DFT results

Task: estimate the r2SCAN+rVV10 result for C18H14BrNO2S [P-1].
Answer: energy offset between the first and second valence bands 0.00 eV

Q: What does r2SCAN+rVV10 give for RbHoGeS3 [P2_1/m]?
A: The energy offset between the first and second valence bands is 0.70 eV.

Q: What does DFT-r2SCAN give for Pb2InTaO6 (lead indium tantalate) [C2/m]?
A: The energy offset between the first and second valence bands is 0.56 eV.

Task: estimate the DFT-r2SCAN result for Sr2NiH4 [Pmmn].
Answer: energy offset between the first and second valence bands 0.02 eV

Q: What does DFT-r2SCAN give for Pb2ScSbO6 (lead scandium antimonate) [C2/c]?
A: The energy offset between the first and second valence bands is 0.16 eV.

Q: What does r2SCAN+rVV10 give for C16H13FN2O2 [P-1]?
A: The energy offset between the first and second valence bands is 0.14 eV.

Q: What does r2SCAN+rVV10 give for RbInI2 [R-3m]?
A: The energy offset between the first and second valence bands is 1.09 eV.

Q: What does DFT-r2SCAN give for Sr2MgCrN4 [Pmmn]?
A: The energy offset between the first and second valence bands is 0.17 eV.

Q: What does r2SCAN+rVV10 give for Pb2PdCl6 [P21/c]?
A: The energy offset between the first and second valence bands is 0.18 eV.

Task: estimate the DFT-r2SCAN result for CaPrO(BO3) [Pnma].
Answer: energy offset between the first and second valence bands 0.15 eV

Q: What does DFT-r2SCAN give for AgPa2NbO8 [I-4]?
A: The energy offset between the first and second valence bands is 0.24 eV.

Q: What does DFT-r2SCAN give for CsBaMg2F7 [P4/mmm]?
A: The energy offset between the first and second valence bands is 0.00 eV.

Q: What does r2SCAN+rVV10 give for CaCdSbI [R-3m]?
A: The energy offset between the first and second valence bands is 0.00 eV.

Q: What does r2SCAN+rVV10 give for Ba4TiAs4 [P-43n]?
A: The energy offset between the first and second valence bands is 0.00 eV.

Task: estimate the r2SCAN+rVV10 result for Rb2NaInBr6 [I4/m].
Answer: energy offset between the first and second valence bands 0.00 eV

Task: estimate the r2SCAN+rVV10 result for KMgScCl6 [P-31c].
Answer: energy offset between the first and second valence bands 0.00 eV

Q: What does DFT-r2SCAN give for K3Na(SO3)2 [P-3m1]?
A: The energy offset between the first and second valence bands is 0.15 eV.

Q: What does r2SCAN+rVV10 give for C7H8Cl2O4 [C2]?
A: The energy offset between the first and second valence bands is 0.07 eV.

Task: estimate the r2SCAN+rVV10 result for BaGeS3 [P2_1/c].
Answer: energy offset between the first and second valence bands 0.09 eV

Task: estimate the DFT-r2SCAN result for Sr2SiO4 (strontium orthosilicate) [Fddd].
Answer: energy offset between the first and second valence bands 0.10 eV

Q: What does r2SCAN+rVV10 give for NaYTe2 [R-3m]?
A: The energy offset between the first and second valence bands is 0.00 eV.

Q: What does DFT-r2SCAN give for Rb2NaAlO3 [C2/m]?
A: The energy offset between the first and second valence bands is 0.09 eV.

Task: estimate the DFT-r2SCAN result for AgBi2S3Cl [P2_1/m].
Answer: energy offset between the first and second valence bands 0.00 eV

Q: What does DFT-r2SCAN give for CaPdP2O7 [Imma]?
A: The energy offset between the first and second valence bands is 1.13 eV.

Q: What does DFT-r2SCAN give for BiCd2SbO6 [R3]?
A: The energy offset between the first and second valence bands is 0.84 eV.

Q: What does r2SCAN+rVV10 give for Ba2Mg2Bi3 [C2/m]?
A: The energy offset between the first and second valence bands is 0.24 eV.

Task: estimate the DFT-r2SCAN result for Ca3PbF2 [Cmcm].
Answer: energy offset between the first and second valence bands 0.01 eV

Task: estimate the r2SCAN+rVV10 result for Sr3Ca3As4P2 [P-62m].
Answer: energy offset between the first and second valence bands 0.00 eV

Task: estimate the r2SCAN+rVV10 result for Mo3Se2S4 [P-6m2].
Answer: energy offset between the first and second valence bands 0.10 eV

Q: What does r2SCAN+rVV10 give for Pb4Bi2S7 [R-3m]?
A: The energy offset between the first and second valence bands is 0.33 eV.

Task: estimate the DFT-r2SCAN result for Li2BeB2O5 [C2/c].
Answer: energy offset between the first and second valence bands 0.11 eV

Q: What does DFT-r2SCAN give for TlBeF3 [Pnma]?
A: The energy offset between the first and second valence bands is 0.00 eV.